r2SCAN with a full core hole gives an O atom (neighbours Ga at 1.86 Å (which has 4 O), In at 2.20 Å (6 O), In at 2.22 Å (5 O), In at 2.29 Å (5 O)) in reduced-density amorphous InGaZnO4 (ρ = 5.53 g cm⁻³) (defect-free, quenched sample 1, 1 eV broadening, energy scale calibrated to ZnO's measured peak) (remark: not checked against measurements; a learned potential made the glass) an O K-edge XAS peak cross-section (1st of 3 peaks) of 1.05 Mb, a σ_peak (O K-edge, 2nd of 3 peaks) of 0.69 Mb and an O K-edge NEXAFS cross section at the 3rd of 3 maxima of 0.81 Mb.